{"formula": "InGaZnO₄ (amorphous, low density, 5.24 g/cm³)", "case": "O atom (neighbours Ga at 1.89 Å (which has 4 O), Zn at 1.94 Å (4 O), In at 2.17 Å (5 O), Zn at 2.21 Å (4 O)), pristine, quenched model 1, 1 eV broadening, energies calibrated against the measured ZnO peak", "xc": "r²SCAN with half a core hole", "remark": "not checked against measurements; a learned potential made the glass", "height of the only peak in the O K-edge absorption cross-section [Mb]": 1.69}